First-principles data

[r²SCAN+rVV10] zero-bias MIM junction of FE Hf0.5Zr0.5O2(001) (Pca2_1) with W(110) on both sides, 8 cation planes thick, ordered alloy, bcc W strained to fit the film, abrupt single-domain model, polarization counted from cubic fluorite, with 1 O removed for each outermost cation at its top interface, polarized toward the top interface, at the interface that the polarization points away from (remark: not checked against measurements): areal density of contacts from the film's Hf to the electrode's W = 15.1 per nm², shortest length of contacts from the film's Hf to the electrode's W = 2.92 Å, mean length of contacts from the film's Hf to the electrode's W = 3.49 Å